DFT results

## Ni at the Σ5 (310)[001] symmetric tilt grain boundary in fcc Al, substituting for Al on the boundary plane, one solute atom per 1.01 nm²
DFT (r2SCAN) results
remark: this method missed its lab check; may depend on the cell's size
segregation energy from substitutional solution in bulk aluminum (negative when the solute is bound): -0.53 eV